Computed values

## In interstitial in a-Si3N4, charge q = +1, average of all cells
DD-PBE0 on r²SCAN geometries results
remark: not checked against measurements; a learned potential made the glass; the guest binds to a flaw of the glass in some cells; a lower path may be missing
migration barrier over 10 Å from the lowest-energy site: 5.39 eV

## bare Ru(0001) versus methylated amorphous SiO2 (a model of SiOCH), with 2.8 Si-CH3 and 1.4 OH per nm², initial uptake of tricarbonyl(2,3-dimethylbutadiene)ruthenium with no inhibitor, P_prec = 10 Pa
transition-state theory on optB88-vdW//r²SCAN+rVV10 (no better than guessing on published processes) results
remark: r2SCAN+rVV10 missed its lab check on sticking probabilities; first steps on ideal surfaces, not a film's selectivity; one patch of a glass that a learned potential made; the limits are for a further step that takes 1 s or no time; the slab may have a lower form; this approach missed its lab check on selectivity; uptake on Ru(0001) may be too high; uptake on SiOCH may be too low
log10 uptake-rate ratio, Ru(0001) over SiOCH, at 250 °C (lower bound): 9.7
log10 uptake-rate ratio, Ru(0001) over SiOCH, at 350 °C (lower bound): 9.2
upper bound on log10 of the uptake-rate ratio, Ru(0001) to SiOCH, at 250 °C: 11.5
upper bound on log10 of the uptake-rate ratio, Ru(0001) to SiOCH, at 350 °C: 11.7

## orthorhombic ZrSi2(130) surface in Cmcm, outer planes as cut: Zr/Si/Si/Zr at depths of 0.0/0.1/1.0/1.1 Å, axes: 3.7 × 14.8 × 3.7 Å
r²SCAN+rVV10//rev-vdW-DF2 results
remark: not checked against measurements
work function: 3.30 eV
observed: ZrSi2 (Cmcm): work function = 3.95 eV

## zircon-type HfSiO4, point defect B_Si, charge 0, spin 1/2, about Cs symmetry, nucleus: Si with 4 O at 1.62 to 1.63 Å, 3.2 Å from the atom with the most spin
HSE06 hybrid DFT results
remark: the isotropic part lacks core polarization
Si-29 contact hyperfine constant: 0.86 MHz
b(²⁹Si) (A∥ = a + 2b): -0.37 MHz

## the reaction CHNH* → HCN* + H* on Co/Si-terminated CoSi2(110)
harmonic transition-state theory on optB88-vdW//rev-vdW-DF2 results
remark: the same calculation in rev-vdW-DF2 missed its lab check on barriers
log10 k_fwd (s⁻¹) at 200 °C: 0.7
log10 k_fwd (s⁻¹) at 300 °C: 2.9
log10 k_fwd (s⁻¹) at 400 °C: 4.5
lg(k_rev/s⁻¹) at 300 °C, site-normalised, unit coverages: 7.7

## *CH3CH2OH + *F → *CH3CH2O + *HF on W(110)
harmonic transition-state theory on RPBE//rev-vdW-DF2 results
remark: a lower minimum lies just before the saddle
log10 of the forward rate constant in site⁻¹ s⁻¹ at 200 °C and unit coverages: 8.9
log10 of the forward rate constant in site⁻¹ s⁻¹ at 300 °C and unit coverages: 9.6
log10 of the forward rate constant in site⁻¹ s⁻¹ at 400 °C and unit coverages: 10.1

## the gas-phase dissociative electron attachment e⁻ + SiF3(NH2) → SiF3 + NH2⁻
CCSD(T)//ωB97X-D3(BJ) results
remark: not checked against measurements
minimum energy thermochemically required for the reaction at 0 K: 4.39 eV

## F on O's site in amorphous InGaZnO4 (cooled at 270 K/ps), charge +1, as a fluoride ion, with F bonded to Ga at 1.92 Å, In at 2.29 Å, In at 2.57 Å
r2SCAN meta-GGA results
remark: a learned potential made the glass
ω_max of the defect (harmonic, host fixed): 399 cm-1
AIM charge q(F) of that atom: -0.80 e

## gaseous AlH(NHMe), name: hydrido(methylamido)aluminium
PBE0-D3(BJ)//ωB97X-D3(BJ) results
remark: not checked against measurements
vertical ionisation energy (VIE): 7.69 eV
adiabatic ionisation energy: 6.85 eV
EA_vert: 0.57 eV
adiabatic electron affinity Eea: 0.93 eV
vertical electron detachment energy of the anion: 1.19 eV

## gaseous AlH3(thf), name: trihydrido(tetrahydrofuran)aluminium
r²SCAN-D4//ωB97X-D3(BJ) results
remark: not checked against measurements; the ion is at best metastable
E(neutral) − E(anion) at the optimised anion geometry (weakly bound fragments): 1.44 eV

## otherwise H-terminated Si0.5Ge0.5(001)-(2×1), coherently strained to Si (−2.0% strain), reaction SiHCl3(g) → SiHCl2* + Cl* (dissociative adsorption) at the two atoms of one dimer (bare Ge and bare Ge), slab model with a 2.36 nm² lateral cell
RPBE//r²SCAN+rVV10 results
remark: not checked against measurements; one random arrangement of the alloy
adsorption energy before reaction, E(adsorbed) − E(separated): 0.27 eV
reaction energy from separated reactants to product: -0.65 eV

## amorphous Al2O3 with 7.2 OH per nm², C atom (bonded to 3 H and C; one of 3 alike) of intact adsorbed AlEt3, coverage 0.90 per nm²
r²SCAN ΔSCF on r²SCAN+rVV10 geometries results
remark: its lab check passed, but had no case like this; one small patch, and a learned potential made the glass; the surface is metastable, as it has a lower form
C 1s core-level binding energy (CLBE, from the surface's pre-adsorption vacuum level, aligned to one measured peak): 289.01 eV

## polar Pca2₁ phase of ZrO2 with 6.25 cat.% Ce, epitaxially strained to the (111) plane of the polar phase at 0% biaxial strain, in its own lowest-energy orientation, single Zr30Ce2O64 SQS
r²SCAN+rVV10 results
remark: not checked against measurements
smallest of the three pseudocubic lattice parameters: 5.092 angstrom
intermediate pseudocubic lattice parameter: 5.114 angstrom
longest cell edge in the pseudocubic setting: 5.285 angstrom

## bixbyite In2O3, point defect Co_In, charge +1, spin 1/2, on the In site with 6 O at a mean 2.18 Å, about S6 symmetry, nucleus: In with 6 O at 2.12 to 2.27 Å, 3.3 Å from the atom with the most spin, mean of 6 alike
r²SCAN on HSE06 geometries results
¹¹⁵In nuclear quadrupole coupling constant: 147 MHz
N↑ − N↓ in the atom's Voronoi cell: 0.001 electrons

## nitrided SiO2 on Si0.75Ge0.25(110) strained to Si, model's 10 Ge atoms bonded to three Si and one Ge in the Si0.75Ge0.25 in a stack
PBEsol on HSE06 geometries results
remark: atoms' shifts narrowly missed their lab check; one small model of the interface
mean initial-state Ge 2p binding energy shift relative to the average in the Si0.75Ge0.25 interior: 0.01 eV
lower end of the range of initial-state Ge 2p binding energy shifts from the average line inside the Si0.75Ge0.25: -0.06 eV
maximum initial-state Ge 2p binding energy shift relative to the average line inside the Si0.75Ge0.25: 0.04 eV

## shorted FeCAP made of (001)-oriented Pca21 Hf0.5Zr0.5O2 and Mo(110) electrodes, 8 cation planes thick, ordered alloy, bcc Mo strained to fit the film, abrupt single-domain model, polarization counted from cubic fluorite, with Y in place of all the outermost cations and 1/2 O removed for each outermost cation at its top interface
LDA on r²SCAN+rVV10 geometries results
remark: not checked against measurements; such voltages were far off in lab checks, mostly with the wrong sign
built-in potential difference at zero D field (electron SBH, top minus bottom): 0.70 V